{"formula": "cubic V4NbTi", "sg": "F-43m", "xc": "r2SCAN meta-GGA", "length of lattice vector a [Å]": 7.094}
{"formula": "orthorhombic Ru12MoW3", "sg": "Pmm2", "xc": "r2SCAN meta-GGA", "length of lattice vector a [Å]": 4.339, "lattice constant b [Å]": 5.467, "cell length c [Å]": 9.462}
{"formula": "Pb7S5Se2", "sg": "I4/mmm", "xc": "r2SCAN meta-GGA", "length of lattice vector a [Å]": 4.269, "cell length c [Å]": 42.21}
{"formula": "MgZn7S7Te", "sg": "P1", "xc": "r2SCAN meta-GGA", "length of lattice vector a [Å]": 3.903, "lattice constant b [Å]": 7.487, "cell length c [Å]": 12.10}
{"formula": "D03 Fe3Ge", "case": "substitutional Re impurity at the Fe site (next to 4 Fe and 4 Ge), substitution level 1/24", "xc": "r2SCAN meta-GGA", "length of lattice vector a [Å]": 5.773, "⟨d⟩ from the doped site to its 8 NNs [Å]": 2.562, "volume change per atom [%]": 1.082}
{"formula": "monoclinic Sn3TiS5Se3", "sg": "Pm", "xc": "r²SCAN+D3(BJ)", "length of lattice vector a [Å]": 6.408, "lattice constant b [Å]": 3.660, "cell length c [Å]": 11.99}
{"formula": "lithium niobate-type zinc metagermanate", "case": "substitutional Nb impurity at the Ge site, substitution level 1/8", "xc": "r2SCAN meta-GGA", "length of lattice vector a [Å]": 5.046, "cell length c [Å]": 13.25, "⟨d⟩ from the doped site to its 6 NNs [Å]": 2.027, "volume change per atom [%]": 2.767}
{"formula": "trigonal Sn2Pb4SeTe5", "sg": "P3m1", "case": "substitutional Ge impurity at the Pb site (site 4 of 4), substitution level 1/12", "xc": "r2SCAN meta-GGA", "length of lattice vector a [Å]": 4.513, "cell length c [Å]": 22.60, "⟨d⟩ from the doped site to its 6 NNs [Å]": 3.176, "volume change per atom [%]": -0.410}
{"formula": "orthorhombic Ga3InPSb3", "sg": "Amm2", "case": "substitutional As impurity at the Sb site (next to 3 Ga and 1 In), substitution level 1/12", "xc": "r2SCAN meta-GGA", "length of lattice vector a [Å]": 4.281, "lattice constant b [Å]": 8.526, "cell length c [Å]": 12.09, "⟨d⟩ from the doped site to its 4 NNs [Å]": 2.534, "volume change per atom [%]": -1.424}
{"formula": "hexagonal Ga4SeS3", "sg": "P-6m2", "xc": "r²SCAN+D3(BJ)", "length of lattice vector a [Å]": 3.624, "cell length c [Å]": 31.37}
{"formula": "orthorhombic SnAu3La3Mg2", "sg": "Amm2", "case": "substitutional Ga impurity at the Mg site, substitution level 1/8", "xc": "r2SCAN meta-GGA", "length of lattice vector a [Å]": 4.337, "lattice constant b [Å]": 13.26, "cell length c [Å]": 7.874, "⟨d⟩ from the doped site to its 12 NNs [Å]": 3.240, "volume change per atom [%]": -0.710}
{"formula": "monoclinic Si5C7", "sg": "Pm", "case": "substitutional Sn impurity at the Si site (site 5 of 5), substitution level 1/20", "xc": "r2SCAN meta-GGA", "length of lattice vector a [Å]": 5.338, "lattice constant b [Å]": 3.033, "cell length c [Å]": 7.539, "⟨d⟩ from the doped site to its 3 NNs [Å]": 2.083, "volume change per atom [%]": 1.982}
{"formula": "tetragonal Al2Co3Ta", "sg": "P4/mmm", "xc": "r2SCAN meta-GGA", "length of lattice vector a [Å]": 2.785, "cell length c [Å]": 9.367, "calculated density [g/cm³]": 9.407, "avg. NN distance r_NN [Å]": 2.478, "mean Co–neighbor distance (8 nearest neighbors) [Å]": 2.517}
{"formula": "tetragonal Pt8Ti", "sg": "I4/mmm", "case": "substitutional Li impurity at the Pt site (next to 11 Pt and 1 Ti), Li doping level: 4.17%", "xc": "r2SCAN meta-GGA", "length of lattice vector a [Å]": 8.333, "cell length c [Å]": 3.898, "⟨d⟩ from the doped site to its 12 NNs [Å]": 2.752, "volume change per atom [%]": -0.760}
{"formula": "tetragonal W3Ta2", "sg": "P4/mmm", "xc": "r2SCAN meta-GGA", "length of lattice vector a [Å]": 3.213, "cell length c [Å]": 16.09, "calculated density [g/cm³]": 18.26, "avg. NN distance r_NN [Å]": 2.776, "min. internuclear distance [Å]": 2.753}
{"formula": "tetragonal AlCo4Ti3", "sg": "P4/mmm", "case": "substitutional Si impurity at the Al site, substitution level 1/4", "xc": "r2SCAN meta-GGA", "length of lattice vector a [Å]": 4.167, "cell length c [Å]": 5.887, "⟨d⟩ from the doped site to its 8 NNs [Å]": 2.517, "volume change per atom [%]": -0.607}